DFT results

- B2InMn2 (space group Cmmm): rVV10 mean density of states in a window of roughly ±0.4 eV centred on EF 0.711 states/eV per atom
- ordered HfS0.5Se0.5Te (space group P3m1): M11-L mean density of states in a window of roughly ±0.4 eV centred on EF 0.219 states/eV per atom
- AsGa6N2P3 (space group P3m1), +3% equibiaxial strain in (0001): LDA mean density of states in a window of roughly ±0.4 eV centred on EF 0.062 states/eV per atom, strain energy 19.18 meV/atom, half-trace of the in-plane stress tensor (compression negative) 5.709 GPa
- PbRh4Si3Sr4 (space group I4mm): r²SCAN+SOC mean density of states in a window of roughly ±0.4 eV centred on EF 0.512 states/eV per atom